First-principles data

LDA predicts that brookite TiO2 with 1 Al for Ti and 1 F for O in 16 formula units (lowest arrangement found, stress-free) (remark: the same calculation in r2SCAN+rVV10 missed its lab check; these methods wrongly put other TiO2 phases below rutile; the brookite cell's phonons weren't tested) has an energy with the rutile phase taken as zero of -24.9 meV per formula unit.